DFT results

p(2×2)-O/Ir(111) (0.25 ML, fcc hollow), Cl atom (bonded to Mo, and to Ir of the surface; one of 2 alike) of intact adsorbed MoCl5, coverage 0.98 per nm² by r²SCAN on r²SCAN+rVV10 geometries (remark: may be in another magnetic state; at best metastable, as a reacted form is lower; a bond of the surface opens) → Bader charge on Cl in the ground state -0.42 e, Bader charge of Cl with the core hole (hole charge included) 0.04 e, Bader electrons gained by the adsorbate upon core-hole creation (overestimates the charge transfer) 0.75, CLS_max − CLS_min for Cl 2p3/2 over like atoms (initial state) 0.10 eV
fluorine-passivated anatase TiO2(101), 5.2 terminal + 5.2 bridging F per nm², Cl atom (bonded to Hf; one of 4 alike) of intact adsorbed HfCl4, coverage 0.86 per nm² by r²SCAN on r²SCAN+rVV10 geometries → Bader charge on Cl in the ground state -0.59 e, Bader charge of Cl with the core hole (hole charge included) 0.12 e, Bader electrons gained by the adsorbate upon core-hole creation (overestimates the charge transfer) 0.06, CLS_max − CLS_min for Cl 2p3/2 over like atoms (initial state) 0.20 eV